{"formula": "LiAu2BiCl6", "sg": "R-3", "xc": "r2SCAN+D4", "remark": "without LO-TO splitting", "highest zone-center phonon [cm-1]": 258}
{"formula": "Mo8Pd", "sg": "I4/mmm", "xc": "PET-MAD-S 1.6 (machine-learned potential)", "remark": "without LO-TO splitting", "highest zone-center phonon [cm-1]": 255}
{"formula": "ScMnPb", "sg": "P63/mmc", "xc": "DFT (PBEsol)", "remark": "without LO-TO splitting", "highest zone-center phonon [cm-1]": 225}
{"formula": "LaAuSO2", "sg": "P21", "case": "(001) plane strained biaxially by -3.6%", "xc": "DFT (PBEsol)", "remark": "without LO-TO splitting", "highest zone-center phonon [cm-1]": 575}